With SCAN, we obtain for Bi2 Ca1 O6 Sn1 in R3 an electron band mass of 0.99 m0.
Calculations on ordered Al<sub>2</sub>Te<sub>1.5</sub>Se<sub>1.5</sub> in Cm with TASK (remark: doubtful) yield an electron band mass of 0.49 m0.
Calculations on Cd2 O8 Pd2 Pt1 in C2/m with DFT (PBEsol) (remark: doubtful) yield an electron band mass of 1.12 m0.
With DFT-LDA, we obtain for Br2 Cl4 Pb3 in P-3m1 an electron band mass of 0.42 m0.
With rVV10, we obtain for Cl6 Pt1 Sr1 in R-3m (remark: doubtful) an electron band mass of 0.42 m0.
Calculations on As2STe2 in P2/m with BEEF-vdW yield an electron band mass of 0.19 m0.
Calculations on C2As2F12N2Te4 in P21/c (at 1 GPa) with rVV10 yield an electron band mass of 1.46 m0.
Calculations on Br3 Cd1 In1 in Pnma (lattice parameters set to MgInBr<sub>3</sub> values) with r2SCAN meta-GGA yield an electron band mass of 0.55 m0.